Simulation summary

* bare α-Al2O3(0001), ordered monolayer of the phosphonic acid C11H25O3P (R-PO(OH)2 → RPO3H* + H*, R = undecyl, H* on a surface anion), 2.56 molecules per nm², 1 per cell: rev-vdW-DF2 (remark: protons moved, so the layer isn't quite the equation's product; includes a rearrangement of the surface) number of gauche bonds in the tails 0 per cell, mean number of bonds to the surface 3 per molecule, mean bond length from the molecule's O to the surface's Al 1.82 Å
* pristine Cu(111), ordered monolayer of the alkyne C10H18 (R-C≡CH → RCC* + ½ H2, R = octyl), 5.21 molecules per nm², 2 per cell: rev-vdW-DF2 number of gauche bonds in the tails 0 per cell, mean number of bonds to the surface 4.5 per molecule, mean bond length from the molecule's C to the surface's Cu 2.18 Å